Calculated properties

## Au$_2$HgGeS$_2$Se$_2$ (No. 5)
r2SCAN results
density: 6.955 g cm⁻³
average distance from each atom to its closest neighbor: 2.338 Å
lattice parameter a: 12.33 Å
b-axis lattice constant: 6.004 Å
unit-cell parameter c: 6.526 Å
conventional unit-cell parameter β: 118.5 °

## ScAgIn$_2$ (No. 225)
SevenNet-l3i5 (machine-learned potential) results
cell volume per atom: 21.6 Å^3/atom